Computed values

According to DFT-r2SCAN, Ag2 F8 Zn3 (#12) has a maximum phonon wavenumber of 456 1/cm, a highest long-wavelength LO phonon frequency ω$_{LO}$ of 455 1/cm, an average phonon frequency of 220 1/cm, an equivalent Debye temperature for the first phonon frequency moment of 421 K, a largest phonon DOS gap of 0 1/cm and a zero-point energy of 40.8 meV atom⁻¹.
At the DFT-r2SCAN level, Cu1 O3 Y1 (#62) shows an averaged LO-phonon energy E$_{LO}$ of 50 meV.
According to HSE06 + SOC, hole-type charge carriers in Ge3 Se2 Te1 (#156) has an absolute Seebeck coefficient S(T = 300 K) at doping level N = 1e+18 cm⁻³ of 469 μV K⁻¹, an absolute Seebeck coefficient S(T = 300 K) at doping level N = 1e+19 cm⁻³ of 273 μV K⁻¹, an absolute Seebeck coefficient S(T = 300 K) at doping level N = 1e+20 cm⁻³ of 94 μV K⁻¹ and an absolute Seebeck coefficient S(T = 300 K) at doping level N = 1e+21 cm⁻³ of 43 μV K⁻¹.
At the DFT-r2SCAN level, phoenicochroite (dilead chromate oxide) (remark: without LO-TO splitting) shows an ω$_{max}$(Γ) of 907 1/cm.